First-principles data

Crystal; Symmetry; Theory; Remark; Highest Γ-point phonon frequency [cm^-1]
TiSn3S5Se3; P3m1; PET-OMAD-S+D3(BJ) (machine-learned potential); without LO-TO splitting; 354